Computed values

MgSc2Mn (110) in #123, 6.7 Å film; HSE06 (remark: doubtful); vacuum work function: 3.5 eV
Ta3Mo (100) in #12, 4.6 Å film; N12; vacuum work function: 4.3 eV
HfPdSi in #11; r²SCAN; a: 6.573 Å; cell length b: 3.899 Å; lattice parameter c: 11.27 Å
ordered Ba0.5Sr0.5AgZn in #164, V_{Ag}^{×}, 24-atom cell; r²SCAN; average outward breathing displacement of the defect's nearest neighbours: 0.074 Å; maximum atomic displacement in the host lattice: 0.076 Å
LaAt3 in Cmcm; HSE06+D3(BJ); theoretical band-gap energy: 2.2 eV
Zr2Sb in I4/mmm, (100) surface, 10.2 Å film; TM; vacuum work function: 3.6 eV
MgIn2VO6 in #146; HSE06; maximum atom-resolved spin moment: 0.977 μB
LaSb (110) in #123, 14.6 Å film; PBEsol (remark: doubtful); N(E) within ~0.2 eV of EF: 0.472 states/eV per atom